{"formula": "Ti4RhPd", "sg": "P4/mmm", "xc": "PBEsol", "calculated band gap E_g [eV]": 0.00}